Calculated properties

At the HSE06 level, YBiMo2N6 (C2/c, no. 15) (remark: doubtful: it includes the strain energy of another functional's geometry) shows a formation energy referenced to the C2/c phases of YMoN3 and BiMoN3 of -8.835 meV/atom.